Si: the Si(001) surface with 1 B, 2 Cl and 1 H added, structure 203e79
functional: r2SCAN
energy difference ΔE with respect to the starting configuration: -1.36 eV